amorphous InGaZnO4 with a low mass density of 4.75 g cm⁻³, Zn atom (bonded to 4 O; 3.07 Å from the defect) at an O vacancy holding two H (charge 0; as two H on metals; the missing O was bonded to 1 In, 1 Ga and 1 Zn; nearest metals Ga at 2.0 Å, Zn at 2.2 Å, In at 2.2 Å, Ga at 3.0 Å and Zn at 3.7 Å) | r²SCAN (remark: not checked against measurements; a learned potential made the glass; with the core hole its sign may differ) | initial-state Zn 1s core-level shift (CLS) from the mean Zn binding energy in the defect-free film 0.06 eV | initial-state chemical shift of the Zn 1s XPS binding energy from the same atom's defect-free value 0.00 eV